DFT results

[r2SCAN] Ni₃Cr₃CaSr₂P₆ (F222): mean separation ⟨d⟩ between calcium and its 22 closest neighbors = 3.484 Å